Formula & Symmetry & Theory & Unscreened plasma energy of free electrons [eV] & Least unscreened plasma energy over polarisations [eV] & Lowest plasmon [eV] & Sunlight absorbed by an opaque piece [%] & Daylight through a 10 nm film [%] & Width of hyperbolic range [eV] \\
\hline
sodium gold germanide Na$_{3}$AuGe$_{4}$ & Pmmn & DFT (r2SCAN) & 1.81 & 0.55 & 12.25 & 53 & 38 & 0.00 \\